Calculated properties

Within a tunnelling model on HSE06 with spin–orbit coupling, B for Si in plane 4 (site 1, with 2 Ge and 2 Si as neighbours) at a contact of amorphous Ti0.50(Si,Ge)0.50 on Si0.5Ge0.5, sample 1 is found to have a log base 10 of the area-specific contact resistance in Ω cm² of -9.32.

a substitutional phosphorus dopant at the a-Ti0.50(Si,Ge)0.50-on-Si0.5Ge0.5 contact (wide sample 3, atomic layer 5, Si site 3, neighbouring atoms: 1 Ge and 3 Si) was studied in a tunnelling model on r2SCAN (VASP, unrelaxed), where its log base 10 of the area-specific contact resistance in Ω cm² equals -9.34.

Within a tunnelling model on HSE06 with spin–orbit coupling, the P_Si defect at film site 11 of Si/a-Ti0.50Si0.50 interface sample 14 (coordination environment: 8 Ti, 1 Si) is found to have a log base 10 of the area-specific contact resistance in Ω cm² of -9.13.

Within a tunnelling model on r2SCAN (VASP, relaxed, force limit: 0.01), sample 11 of the a-Ti0.50(Si,Ge)0.50/Si0.5Ge0.5 contact stack with Ga in place of Ge in the film (site 11, coordination shell of 5 Ti, 2 Ge and 1 Si) is found to have a log base 10 of the area-specific contact resistance in Ω cm² of -9.14.

Ga replacing Si in the amorphous layer at the Pt0.50Si0.50/Si interface (site 10, 5-fold Pt coordination, sample 3) was studied in a tunnelling model on r2SCAN (VASP, relaxed, datasets: semicore, force limit: 0.015), where its log base 10 of the area-specific contact resistance in Ω cm² equals -9.24.

Within a tunnelling model on r2SCAN (VASP, relaxed), a substitutional selenium impurity at the a-Ti0.33(Si,Ge)0.67-on-Si0.5Ge0.5 contact (sample 4, atomic plane 5, Si site 1, first shell of 1 Ge and 3 Si) is found to have a log base 10 of the area-specific contact resistance in Ω cm² of -9.45.

sample 9 of the contact of amorphous Ti0.50(Si,Ge)0.50 on Si0.5Ge0.5 with Ge replaced by Sb at plane 4, site 3 (3 Ge and 1 Si neighbours) was studied in a tunnelling model on r2SCAN (VASP, relaxed, spin orbit: False), where its log base 10 of the area-specific contact resistance in Ω cm² equals -9.50.

Sb for Si in plane 4 (site 1, with 4 Si as neighbours) at a contact of amorphous Zr0.50Si0.50 on Si, sample 2 was studied in a tunnelling model on r2SCAN (VASP, relaxed), where its log base 10 of the area-specific contact resistance in Ω cm² equals -9.36.

Within a tunnelling model on r2SCAN (VASP, relaxed), Al for Si in plane 2 (site 3, with 4 Si as neighbours) at a contact of amorphous Ti0.33Si0.67 on Si, sample 1 is found to have a log base 10 of the area-specific contact resistance in Ω cm² of -9.14.

S_Ge at the a-Ti0.62(Si,Ge)0.38/Si0.5Ge0.5 interface (layer 3, site 3, neighbors: 1 Ti + 1 Ge + 2 Si, sample 3) was studied in a tunnelling model on r2SCAN (VASP, relaxed), where its log base 10 of the area-specific contact resistance in Ω cm² equals -9.35.

the arsenic dopant replacing silicon at site 1 of atomic plane 5 (coordinated by 4 Si) at the interface between silicon and amorphous Ti0.50Si0.50, sample 3 was studied in a tunnelling model on r2SCAN (VASP, relaxed, k points: 4), where its log base 10 of the area-specific contact resistance in Ω cm² equals -9.55.

Within a tunnelling model on HSE06 with spin–orbit coupling, S for Si in plane 2 (site 4, with 1 Co and 4 Si as neighbours) at a contact of amorphous Co0.50Si0.50 on Si, sample 2 is found to have a log base 10 of the area-specific contact resistance in Ω cm² of -9.27.

Within a tunnelling model on HSE06 with spin–orbit coupling, the boron dopant replacing silicon at site 4 of atomic plane 3 (coordinated by 4 Si) at the interface between silicon and amorphous Ti0.50Si0.50, sample 14 is found to have a log base 10 of the area-specific contact resistance in Ω cm² of -8.91.

Within a tunnelling model on HSE06 with spin–orbit coupling, As for Si in plane 4 (site 2, with 1 Ge and 3 Si as neighbours) at a contact of amorphous Ti0.50(Si,Ge)0.50 on Si0.5Ge0.5, sample 9 is found to have a log base 10 of the area-specific contact resistance in Ω cm² of -9.46.

Within a tunnelling model on HSE06 with spin–orbit coupling, the In_Si defect at film site 4 of Si/a-Ti0.50Si0.50 interface sample 15 (coordination environment: 6 Ti, 2 Si) is found to have a log base 10 of the area-specific contact resistance in Ω cm² of -8.39.

Within a tunnelling model on r2SCAN (VASP, relaxed), the gallium dopant replacing silicon at site 1 of atomic plane 4 (coordinated by 4 Si) at the interface between silicon and amorphous Ti0.50Si0.50, sample 11 is found to have a log base 10 of the area-specific contact resistance in Ω cm² of -9.25.

S for Si in plane 4 (site 8, with 4 Si as neighbours) at a contact of amorphous Ti0.50Si0.50 on Si, wide sample 9 was studied in a tunnelling model on HSE06 with spin–orbit coupling, where its log base 10 of the area-specific contact resistance in Ω cm² equals -9.37.

Sn for Ge in the film (site 1, with 4 Ni and 2 Si as neighbours) at a contact of amorphous Ni0.50(Si,Ge)0.50 on Si0.5Ge0.5, sample 2 was studied in a tunnelling model on HSE06 with spin–orbit coupling, where its log base 10 of the area-specific contact resistance in Ω cm² equals -8.61.

Within a tunnelling model on r2SCAN (VASP, relaxed), the antimony atom replacing germanium at site 4 (atomic plane 3, 4 Si in the first coordination shell) in sample 2 of the junction between Si0.5Ge0.5 and amorphous Ni0.50(Si,Ge)0.50 is found to have a log base 10 of the area-specific contact resistance in Ω cm² of -9.42.

a substitutional indium impurity at the a-Ti0.50(Si,Ge)0.50-on-Si0.5Ge0.5 contact (sample 4, atomic plane 3, Si site 1, first shell of 3 Ge and 1 Si) was studied in a tunnelling model on r2SCAN (VASP, relaxed, spin orbit: False), where its log base 10 of the area-specific contact resistance in Ω cm² equals -9.23.

sample 4 of the a-Ti0.50(Si,Ge)0.50/Si0.5Ge0.5 contact stack with Al in place of Ge in the film (site 3, coordination shell of 4 Ti, 2 Ge and 1 Si) was studied in a tunnelling model on r2SCAN (our DFT code, unrelaxed, k points: 4), where its log base 10 of the area-specific contact resistance in Ω cm² equals -9.10.

Within a tunnelling model on HSE06 (VASP, unrelaxed), the selenium dopant replacing silicon at site 1 of atomic plane 1 (coordinated by 4 Si) at the interface between silicon and amorphous Pt0.50Si0.50, sample 1 is found to have a log base 10 of the area-specific contact resistance in Ω cm² of -9.25.

the Ga_Si defect at film site 10 of Si/a-Ni0.50Si0.50 interface sample 3 (coordination environment: 7 Ni, 2 Si) was studied in a tunnelling model on r2SCAN (VASP, relaxed, force limit: 0.01), where its log base 10 of the area-specific contact resistance in Ω cm² equals -9.23.

P for Si in plane 2 (site 4, with 1 Ni, 2 Ge and 2 Si as neighbours) at a contact of amorphous Ni0.50(Si,Ge)0.50 on Si0.5Ge0.5, sample 4 was studied in a tunnelling model on r2SCAN (VASP, relaxed), where its log base 10 of the area-specific contact resistance in Ω cm² equals -9.08.